Crystal & Space group & Case & Functional & Result \\
\hline
SO3 & P21/c & +1.5% biaxial strain in the (001) plane & rVV10 & E(ε) − E(0) 0.860 meV per atom; average in-plane stress (σ$_{xx}$ + σ$_{yy}$)/2 (tensile > 0) 0.666 GPa \\
Al4P3Sb & Amm2 & -1% uniaxial strain along [100] & GFN1-xTB (tight binding) & E(ε) − E(0) 0.674 meV per atom; uniaxial stress σ (positive in tension) -0.986 GPa \\
ordered ScTe$_{0.5}$Se$_{1.5}$ & P1, No. 1 & biaxial ε$_∥$ = -3%, (010) plane & DFT (r2SCAN) & E(ε) − E(0) 11.26 meV per atom; average in-plane stress (σ$_{xx}$ + σ$_{yy}$)/2 (tensile > 0) -2.406 GPa \\
ordered Mg$_{0.5}$Hg$_{0.5}$Se$_{0.75}$Te$_{0.25}$ & P3m1, No. 156 & biaxial ε$_∥$ = +1%, (0001) plane & DFT (r2SCAN) & E(ε) − E(0) 1.431 meV per atom; average in-plane stress (σ$_{xx}$ + σ$_{yy}$)/2 (tensile > 0) 0.766 GPa \\
orthorhombic NiGe & - & +3% strain along the [010] axis, no transverse cell relaxation & SevenNet-0 (machine-learned potential) & E(ε) − E(0) 6.120 meV per atom; uniaxial stress σ (positive in tension) 4.723 GPa \\
Lu$_2$BiAsO$_8$ & C2, No. 5 & biaxial ε$_∥$ = -2.4%, (001) plane & PET-OMat-S (machine-learned potential) & E(ε) − E(0) 11.19 meV per atom; average in-plane stress (σ$_{xx}$ + σ$_{yy}$)/2 (tensile > 0) -6.235 GPa \\
SiC & P4$_2$/mnm, No. 136 & biaxially strained by +1.6% in the (001) plane, cell otherwise fixed & MACE-MPA-0 (machine-learned potential) & E(ε) − E(0) 8.297 meV per atom; average in-plane stress (σ$_{xx}$ + σ$_{yy}$)/2 (tensile > 0) 7.342 GPa \\
tellurobismuthite (Bi$_2$Te$_3$) & - & -3% uniaxial deformation along [11$\bar{2}$0] & r²SCAN+rVV10 & E(ε) − E(0) 5.267 meV per atom; uniaxial stress σ (positive in tension) -1.628 GPa \\